Calculations on tetragonal titanium chromium germanide (Ti2CrGe2) [P4/mbm] with r2SCAN yield a quadrupole coupling size (Cr) of 5.29 MHz, a highest NQR line (Cr) of 2.64 MHz, a field gradient Vzz (Ge) of 7.46 ×10²¹ V/m², a field gradient's asymmetry (Ge) of 0.27, a quadrupole coupling size (Ge) of 35.4 MHz and a highest NQR line (Ge) of 5.86 MHz.